First-principles data

1. amorphous form of InGaZnO4, O atom (bonded to 2 Ga and 1 Zn; 3.94 Å from the defect) at an O vacancy holding one H (charge +1; as H on metal; the missing O was bonded to 2 In and 1 Ga; nearest metals Ga at 1.8 Å, In at 2.2 Å, In at 3.0 Å, Ga at 3.7 Å and Ga at 3.7 Å): HSE06 on r2SCAN geometries (remark: such values missed their lab check; a learned potential made the glass) ¹⁷O C_Q 5.66 MHz
2. amorphous In-Zn oxide (In:Zn = 1:3), O atom (bonded to 1 In and 3 Zn; 2.90 Å from the defect) at interstitial H (charge -1; as H on metal; nearest metals Zn at 1.6 Å, Zn at 1.9 Å, In at 2.7 Å, Zn at 2.9 Å and Zn at 2.9 Å): r2SCAN meta-GGA (remark: such values missed their lab check; a learned potential made the glass; usually not the lowest form at this charge; includes a lasting rearrangement of the glass) ¹⁷O C_Q 2.56 MHz, EFG asymmetry parameter η 0.40
3. amorphous indium gallium oxide with an atomic In:Ga ratio of 3:1, O atom (bonded to 3 In and 1 Ga at 1.91 to 2.29 Å), quenched structure 4, no defects: r2SCAN with semicore states (remark: such values missed their lab check; a learned potential made the glass; the sign means little, as η is near 1) ¹⁷O C_Q -1.87 MHz
4. amorphous In-Ga-Zn oxide (In:Ga:Zn = 2:1:1), O atom (bonded to 2 In, 1 Ga and 1 Zn; 2.50 Å from the defect) at interstitial H (charge -1; as H on metal; nearest metals Ga at 1.9 Å, In at 2.0 Å, Zn at 2.5 Å, In at 3.0 Å and In at 3.1 Å): r2SCAN meta-GGA (remark: such values missed their lab check; a learned potential made the glass; usually not the lowest form at this charge) ¹⁷O C_Q 1.72 MHz, EFG asymmetry parameter η 0.82
5. amorphous In-Ga-Zn oxide (In:Ga:Zn = 1:1:2), O atom (bonded to 1 In, 1 Ga and 1 Zn; 2.73 Å from the defect) at interstitial H (charge +1; as a hydroxyl; nearest metals Zn at 2.2 Å, Zn at 2.5 Å, In at 2.6 Å, In at 2.8 Å and In at 2.8 Å): LAK on r2SCAN geometries (remark: such values missed their lab check; a learned potential made the glass) ¹⁷O C_Q 3.99 MHz